Computed values

Mn2HgS2Te in I-4m2 / PET-OMat-S (machine-learned potential) (remark: not the ground state) / elastic constant C44: 17.93 GPa / Poisson's ratio (Hill average): 0.381 / longitudinal speed of sound in a polycrystal: 3.397 km/s / transverse speed of sound in a polycrystal: 1.491 km/s / elastic Debye temperature: 167.7 K
hexagonal CuPt5 in P-62m, No. 189 / MACE-MPA-0 (machine-learned potential) / elastic constant C44: 28.93 GPa / Poisson's ratio (Hill average): 0.395 / longitudinal speed of sound in a polycrystal: 3.792 km/s / transverse speed of sound in a polycrystal: 1.582 km/s / elastic Debye temperature: 215.1 K
tetragonal PbB2Te4 in I422, No. 97 / MACE-MPA-0 (machine-learned potential) / elastic constant C44: 16.07 GPa / Poisson's ratio (Hill average): 0.267 / longitudinal speed of sound in a polycrystal: 2.986 km/s / transverse speed of sound in a polycrystal: 1.685 km/s / elastic Debye temperature: 182.2 K
trigonal ordered Mg0.25Cd0.75Se0.5Te0.5 in P3m1, No. 156 / PET-OMat-S (machine-learned potential) / elastic constant C44: 11.88 GPa / Poisson's ratio (Hill average): 0.342 / longitudinal speed of sound in a polycrystal: 3.413 km/s / transverse speed of sound in a polycrystal: 1.671 km/s / elastic Debye temperature: 174.9 K
trigonal Al3In3As2Sb4 in P3m1, No. 156, on the lattice of Ga3Al3As2Sb4 / PBEsol / elastic constant C44: 17.73 GPa / Poisson's ratio (Hill average): 0.370 / longitudinal speed of sound in a polycrystal: 4.477 km/s / transverse speed of sound in a polycrystal: 2.035 km/s / elastic Debye temperature: 227.7 K
Co2NiGa3 in P4/mmm / MACE-MPA-0 (machine-learned potential) (remark: doubtful: it relaxed to a cell whose proportions differ from the given one's by over 8%) / elastic constant C44: 92.81 GPa / Poisson's ratio (Hill average): 0.338 / longitudinal speed of sound in a polycrystal: 5.318 km/s / transverse speed of sound in a polycrystal: 2.633 km/s / elastic Debye temperature: 383.1 K
tetragonal Al2OsB2 in P4/mbm, No. 127 / SevenNet-0 (machine-learned potential) / elastic constant C44: 56.66 GPa / Poisson's ratio (Hill average): 0.354 / longitudinal speed of sound in a polycrystal: 6.478 km/s / transverse speed of sound in a polycrystal: 3.081 km/s / elastic Debye temperature: 472.5 K
tetragonal AlCu2BSe4 in I-4, No. 82 / PET-OMAD-S+D3(BJ) (machine-learned potential) / elastic constant C44: 46.34 GPa / Poisson's ratio (Hill average): 0.328 / longitudinal speed of sound in a polycrystal: 4.982 km/s / transverse speed of sound in a polycrystal: 2.522 km/s / elastic Debye temperature: 319.4 K
tetragonal CuPt2Mo in I4/mmm, No. 139 / MACE-MPA-0 (machine-learned potential) / elastic constant C44: 115.5 GPa / Poisson's ratio (Hill average): 0.326 / longitudinal speed of sound in a polycrystal: 5.037 km/s / transverse speed of sound in a polycrystal: 2.558 km/s / elastic Debye temperature: 350.3 K
trigonal ordered ZrSnS3.5Se0.5 in P3m1, No. 156 / PET-OMAD-S+D3(BJ) (machine-learned potential) / elastic constant C44: 16.70 GPa / Poisson's ratio (Hill average): 0.241
rhombohedral MgGaInSe4 in R3m, No. 160 / SevenNet-l3i5 (machine-learned potential) / elastic constant C44: 5.90 GPa / Poisson's ratio (Hill average): 0.318 / longitudinal speed of sound in a polycrystal: 2.873 km/s / transverse speed of sound in a polycrystal: 1.483 km/s / elastic Debye temperature: 163.4 K
tetragonal ordered Cd0.2Hg0.8Se in I-4, No. 82 / PBEsol / elastic constant C44: 22.27 GPa / Poisson's ratio (Hill average): 0.371 / longitudinal speed of sound in a polycrystal: 3.072 km/s / transverse speed of sound in a polycrystal: 1.393 km/s / elastic Debye temperature: 152.4 K
trigonal ordered HgS0.5Se0.25Te0.25 in P3m1, No. 156 / PET-MAD-S 1.6 (machine-learned potential) / elastic constant C44: 11.60 GPa / Poisson's ratio (Hill average): 0.363 / longitudinal speed of sound in a polycrystal: 2.940 km/s / transverse speed of sound in a polycrystal: 1.362 km/s / elastic Debye temperature: 148.2 K
rhombohedral RhTlS2 in R3m, No. 160 / r²SCAN / elastic constant C44: 19.16 GPa / Poisson's ratio (Hill average): 0.328 / longitudinal speed of sound in a polycrystal: 3.813 km/s / transverse speed of sound in a polycrystal: 1.930 km/s / elastic Debye temperature: 235.7 K
rhombohedral B5P2BiSb2 in R3m, No. 160 / PET-OMat-S (machine-learned potential) / elastic constant C44: 75.76 GPa / Poisson's ratio (Hill average): 0.195 / longitudinal speed of sound in a polycrystal: 6.161 km/s / transverse speed of sound in a polycrystal: 3.794 km/s / elastic Debye temperature: 492.8 K
BaMgSbH in P4/nmm / SevenNet-0 (machine-learned potential) / elastic constant C44: 21.07 GPa / Poisson's ratio (Hill average): 0.289 / longitudinal speed of sound in a polycrystal: 3.333 km/s / transverse speed of sound in a polycrystal: 1.814 km/s / elastic Debye temperature: 202.6 K
hexagonal AlAgSr in P-62m, No. 189, on the lattice of SrAgIn / PET-MAD-S 1.6 (machine-learned potential) / elastic constant C44: 28.35 GPa / Poisson's ratio (Hill average): 0.304
rhombohedral ordered In0.5Ga2.5BP4 in R3m, No. 160 / PET-OMat-S (machine-learned potential) / elastic constant C44: 45.00 GPa / Poisson's ratio (Hill average): 0.251 / Vickers hardness (empirical estimate): 7.414 GPa / longitudinal speed of sound in a polycrystal: 6.090 km/s / transverse speed of sound in a polycrystal: 3.511 km/s / elastic Debye temperature: 434.2 K
Ti6CoCu in I4/mmm / EAM (force field) / elastic constant C44: 80.07 GPa / Poisson's ratio (Hill average): 0.362 / longitudinal speed of sound in a polycrystal: 5.522 km/s / transverse speed of sound in a polycrystal: 2.564 km/s / elastic Debye temperature: 340.4 K
tetragonal ordered Mg0.5Cd0.5Y3Al2 in P4/mmm, No. 123 / MACE-MPA-0 (machine-learned potential) / elastic constant C44: 51.20 GPa / Poisson's ratio (Hill average): 0.261 / longitudinal speed of sound in a polycrystal: 4.722 km/s / transverse speed of sound in a polycrystal: 2.687 km/s / elastic Debye temperature: 304.9 K
tetragonal TaScBa2O6 in P4/mmm, No. 123 / SevenNet-0 (machine-learned potential) / elastic constant C44: 83.47 GPa / Poisson's ratio (Hill average): 0.242 / longitudinal speed of sound in a polycrystal: 6.104 km/s / transverse speed of sound in a polycrystal: 3.561 km/s / elastic Debye temperature: 483.0 K
hexagonal CoSc3Hf3Sb2 in P-62m, No. 189 / PET-OMat-S (machine-learned potential) / elastic constant C44: 59.96 GPa / Poisson's ratio (Hill average): 0.284 / longitudinal speed of sound in a polycrystal: 4.282 km/s / transverse speed of sound in a polycrystal: 2.353 km/s / elastic Debye temperature: 280.9 K
cubic Na3N in Pm-3m, No. 221 / LDA / elastic constant C44: 7.40 GPa / Poisson's ratio (Hill average): 0.280 / longitudinal speed of sound in a polycrystal: 5.625 km/s / transverse speed of sound in a polycrystal: 3.112 km/s / elastic Debye temperature: 354.9 K
rhombohedral Mo6Ti7 in R-3m, No. 166 / SevenNet-l3i5 (machine-learned potential) / elastic constant C44: 20.17 GPa / Poisson's ratio (Hill average): 0.420 / longitudinal speed of sound in a polycrystal: 5.505 km/s / transverse speed of sound in a polycrystal: 2.047 km/s / elastic Debye temperature: 269.1 K